DFT results

| Formula | System | Theory | Remark | Transition level (-/+) below Ec [eV] |
|---|---|---|---|---|
| F_O defect in melt-quenched amorphous InGaZnO4 (quench rate: 3 K/ps) | at an O site originally bonded to Ga at 1.85 Å, Zn at 1.97 Å, Zn at 2.14 Å, In at 2.21 Å | HSE06 (relaxed in HSE06) | a learned potential made the glass; not checked against measurements; one site in one model; includes a lasting rearrangement of the glass | -0.80 |